First-principles data

With r2SCAN+rVV10//rev-vdW-DF2, we obtain for surface-bound Ru(CH3NC(CH3)NCH2) on ruthenium (0001) (remark: the same calculation in rev-vdW-DF2 missed its lab check) a formation energy relative to Ru(s), CH4(g), NH3(g) and H2(g) of 4.72 eV.
Calculations on CHCHCHCHC bound to the silicon-terminated (10-11) face of hexagonal-phase MoSi2 with optB88-vdW//rev-vdW-DF2 (remark: the same calculation in rev-vdW-DF2 missed its lab check) yield a formation energy ΔE_f with respect to gaseous CH4 and H2 of 4.93 eV.
Calculations on an O vacancy near the interface of HfO2/SiO2 on Si(001) (0.5 Å into the amorphous SiO2 from interface 2, the first interface of SiO2 with HfO2, at a site bonded to 2 Hf + 1 Si, Fermi level at the VBM of Si, against O2 molecules) with HSE06 (remark: one site in one model; the defect moves or rebonds away from this site; not checked against measurements) yield a defect formation energy E_f for q = +2 of 3.73 eV.
Calculations on interstitial F in amorphous In-Ga-Zn oxide (In:Ga:Zn = 1:3:2) (at a site where it rests at charge -1 as a fluoride ion, with F bonded to Ga at 2.04 Å, In at 2.24 Å, Fermi level at the conduction band minimum, against ½F2) with HSE06 (remark: a learned potential made the glass; not checked against measurements; one site in one model) yield an E^f (q = -1) of -3.56 eV.
Calculations on SiI3 surface species on a TaSi2(10-12) slab with silicon termination with optB88-vdW//rev-vdW-DF2 (remark: the same calculation in rev-vdW-DF2 missed its lab check; some starts fell apart, so it may be short-lived) yield a formation energy taking HI(g), SiH4(g) and H2(g) as reference states of -3.58 eV.
With DD-PBE0, we obtain for nitrogen incorporated in place of oxygen in an amorphous oxide of In, Ga and Zn in the atomic ratio 3:1:1 (O site, originally CN = 3 with r(O–In) = 2.06, 2.06, 2.17 Å, E_C − E_F = 0, w.r.t. ½N2 and ½O2) (remark: a learned potential made the glass; not checked against measurements, and a related check on crystals missed; a single hole may be bound too weakly; one site in one model) an E^f (q = 0) of 4.26 eV.
Calculations on a CH2CHC surface species on NiSi(010) with Ni and Si in the outermost layer (axis lengths b < a < c) with rev-vdW-DF2 (remark: this method missed its lab check) yield a formation energy ΔE_f with respect to gaseous CH4 and H2 of 2.44 eV.
Calculations on CHCCHCC adsorbed on NiAl(110) exposing both Al and Ni atoms with RPBE//rev-vdW-DF2 (remark: the same calculation in rev-vdW-DF2 missed its lab check) yield a formation energy ΔE_f with respect to gaseous CH4 and H2 of 9.42 eV.
Calculations on Ni(CO) on δ-Ni2Si(100), Ni-terminated, in the b < a < c axis setting with RPBE//rev-vdW-DF2 (remark: the same calculation in rev-vdW-DF2 missed its lab check) yield a formation energy relative to Ni(s), CH4(g), H2O(g) and H2(g) of 1.11 eV.
Calculations on CHCC(O)CHC adsorbed on Ir(211) with RPBE//rev-vdW-DF2 (remark: the same calculation in rev-vdW-DF2 missed its lab check) yield a formation energy taking CH4(g), H2O(g) and H2(g) as reference states of 7.06 eV.
With r2SCAN, we obtain for substitutional F on the O site in amorphous Ga-Zn-O (Ga:Zn = 2:1) (O site, originally CN = 3 with r(O–Ga) = 1.84, 1.86, 1.87 Å, E_C − E_F = 0, w.r.t. ½F2 and ½O2) (remark: a learned potential made the glass; not checked against measurements; one site in one model) an E^f (q = +1) of 0.31 eV.
With r2SCAN, we obtain for interstitial O in amorphous In-Ga-Zn oxide (In:Ga:Zn = 1:1:4) (at a site where it rests at charge 0 as a peroxide ion, with O bonded to Zn at 2.09 Å, Zn at 2.48 Å, In at 2.58 Å, and O bonded to Zn at 2.07 Å, In at 2.20 Å, In at 2.23 Å, Fermi level at the conduction band minimum, against ½O2) (remark: a learned potential made the glass; not checked against measurements, and a related check on crystals missed; a single hole may be bound too weakly; one site in one model) an E^f (q = -1) of 0.09 eV.
Calculations on BO surface species on a Mo3Si(110) slab with silicon termination with optB88-vdW//rev-vdW-DF2 (remark: the same calculation in rev-vdW-DF2 missed its lab check) yield a formation energy taking BH3(g), H2O(g) and H2(g) as reference states of -1.84 eV.
Calculations on CH2C(CH)NH2 on β-Mo2N(001) with both Mo and N atoms in the terminating layer with RPBE//rev-vdW-DF2 (remark: the same calculation in rev-vdW-DF2 missed its lab check; the program warned about an electronic state) yield a formation energy taking CH4(g), NH3(g) and H2(g) as reference states of 3.18 eV.
With optB88-vdW//rev-vdW-DF2, we obtain for SiClF2 on a C54 TiSi2(131) surface terminated by both Si and Ti atoms (indexed with a < b < c) (remark: the same calculation in rev-vdW-DF2 missed its lab check) an E_f (vs. HF(g), SiH4(g), HCl(g), H2(g)) of -5.17 eV.
Calculations on CH3CH2CH2CH adsorbed on TiN(100) exposing both N and Ti atoms with RPBE//rev-vdW-DF2 (remark: the same calculation in rev-vdW-DF2 missed its lab check) yield a formation energy ΔE_f with respect to gaseous CH4 and H2 of 4.88 eV.
With optB88-vdW//rev-vdW-DF2, we obtain for CH3CH(CH3)NCH surface species on a CoSi2(111) slab with silicon termination (remark: the same calculation in rev-vdW-DF2 missed its lab check) a formation energy taking CH4(g), NH3(g) and H2(g) as reference states of 2.79 eV.
Calculations on Al(CH3)Cp adsorbed on Al/Sc-terminated Al3Sc(111) with optB88-vdW//rev-vdW-DF2 (remark: the same calculation in rev-vdW-DF2 missed its lab check) yield a formation energy w.r.t. Al(s) + CH4(g) + H2(g) of 5.15 eV.
With r2SCAN+rVV10//rev-vdW-DF2, we obtain for CCHCHCHC_ads on copper (111) (remark: the same calculation in rev-vdW-DF2 missed its lab check) a formation energy ΔE_f with respect to gaseous CH4 and H2 of 8.07 eV.
With RPBE//rev-vdW-DF2, we obtain for CH3CCH2 adsorbed on Al-terminated theta-CuAl2(001) (remark: the same calculation in rev-vdW-DF2 missed its lab check) a formation energy ΔE_f with respect to gaseous CH4 and H2 of 2.84 eV.
Calculations on F interstitial in amorphous In-Ga-Zn-O (In:Ga:Zn = 5:1:3) (site where it relaxes to a fluoride ion in the -1 charge state, d(F–In) = 2.23, 2.27, 2.32 Å, E_F = E_C, μ_F = ½E(F2)) with HISS (remark: a learned potential made the glass; not checked against measurements; one site in one model) yield an E^f (q = -1) of -3.03 eV.
With r2SCAN, we obtain for an O vacancy close to the o-Hf0.5Zr0.5O2(100)/a-SiO2 heterointerface (5.9 Å into the orthorhombic Hf0.5Zr0.5O2 from interface 1, at a site bonded to 1 Hf + 2 Zr, Fermi level at the VBM of orthorhombic Hf0.5Zr0.5O2, against O2 molecules) (remark: one site in one model; not checked against measurements) a defect formation energy E_f for q = +2 of 0.56 eV, a defect formation energy E_f for q = +1 of 3.38 eV, a defect formation energy E_f for q = 0 of 6.71 eV, a defect formation energy E_f for q = -1 of 10.92 eV and a defect formation energy E_f for q = -2 of 15.26 eV.
With r2SCAN+rVV10//rev-vdW-DF2, we obtain for HCO on CsCl-structured RuSi(110), mixed Ru/Si termination (remark: the same calculation in rev-vdW-DF2 missed its lab check) a formation energy taking CH4(g), H2O(g) and H2(g) as reference states of 1.94 eV.
Calculations on fluorine interstitial (F_i) in amorphous In-Ga oxide with In:Ga = 1:1 (site occupied as fluoride at defect charge -1, F lying 2.02 and 2.06 Å from two Ga cations and 2.40 Å from one In, electron chemical potential at the CBM, ½F2 reference state) with DD-PBE0 (remark: a learned potential made the glass; not checked against measurements; one site in one model) yield an E^f (q = -1) of -3.31 eV.
Calculations on CH2CH on the silicon-terminated IrSi(011) surface, Miller index referred to axes b < a < c with optB88-vdW//rev-vdW-DF2 (remark: the same calculation in rev-vdW-DF2 missed its lab check) yield a formation energy ΔE_f with respect to gaseous CH4 and H2 of 1.80 eV.
With r2SCAN+rVV10//rev-vdW-DF2, we obtain for Al(acac) adsorbed on Al-terminated RuAl(100) (acac: acetylacetonate) (remark: the same calculation in rev-vdW-DF2 missed its lab check) a formation energy relative to Al(s), CH4(g), H2O(g) and H2(g) of 3.57 eV.
Calculations on CH3C(CH)CH3 adsorbed on Al-terminated γ-TiAl(110) with RPBE//rev-vdW-DF2 (remark: the same calculation in rev-vdW-DF2 missed its lab check) yield a formation energy ΔE_f with respect to gaseous CH4 and H2 of 4.39 eV.
With DD-PBE0, we obtain for one added water molecule (whole or as two hydroxyls) in amorphous In-Zn oxide (In:Zn = 1:5) (at a site beside a void where it rests at charge 0 as two hydroxyls, with O bonded to Zn at 1.94 Å, Zn at 2.08 Å, Zn at 2.12 Å, and O bonded to Zn at 1.95 Å, Zn at 1.99 Å, Zn at 2.44 Å, Fermi level at the conduction band minimum, against water vapour) (remark: a learned potential made the glass; not checked against measurements, and a related check on crystals missed; without dispersion; one site in one model; includes a lasting rearrangement of the glass) an E^f (q = 0) of -1.17 eV.
Calculations on a single Cl-for-O substitution in an amorphous InGaZnO4 model obtained by cooling at 270 K ps⁻¹ (at an O site with original bond lengths of 1.82 and 1.84 Å (Ga–O) and 2.31 Å (In–O), E_F at the CBM, relative to ½Cl2 and ½O2) with HSE06 (remark: a learned potential made the glass; not checked against measurements; one site in one model; may include the glass's own relaxation; includes a lasting rearrangement of the glass) yield an E^f (q = -1) of 3.03 eV.
With optB88-vdW//rev-vdW-DF2, we obtain for B adatom on Rh(111) precovered with 23.8 B atoms per nm² (1.01 nm² of surface per periodic cell) (remark: the same calculation in rev-vdW-DF2 missed its lab check on clean surfaces; the surface itself rearranges; the layer has a lower arrangement that the search missed) a formation energy ΔE_f with respect to gaseous BH3 and H2 of -1.77 eV and a coverage-induced change in adsorption energy from the clean surface (positive if weaker) of -0.63 eV.
Calculations on CHCC_ads on molybdenum (111) with r2SCAN+rVV10//rev-vdW-DF2 (remark: the same calculation in rev-vdW-DF2 missed its lab check) yield a formation energy ΔE_f with respect to gaseous CH4 and H2 of 2.92 eV.
Calculations on O-vacancy defect near the interface of an amorphous Al2O3 film on amorphous InGaZnO4 (site with 1 Al, 1 Ga and 1 Zn neighbors in amorphous InGaZnO4, 0.2 Å away from interface 1, electron chemical potential at the a-InGaZnO4 VBM, with respect to O2 molecules) with HSE06 (remark: one site in one model; not checked against measurements) yield a defect formation energy E_f for q = +1 of 1.46 eV and a defect formation energy E_f for q = 0 of 3.58 eV.